First-principles data

HSE06 predicts that a neutral Si vacancy (V$_\text{Si}$) (8-fold site) in Sr$_3$Si$_5$ in P31m (48-atom host supercell, Si-rich regime) (remark: doubtful: it includes the strain energy of another functional's geometry) has a defect formation energy of 0.63 eV. PBEsol predicts that a neutral Ge vacancy (V$_\text{Ge}$) in Al$_4$RhMg$_2$Ge$_2$ in C2/m (36-atom cell, chemical potentials of the pure elements) has a defect formation energy of 1.66 eV.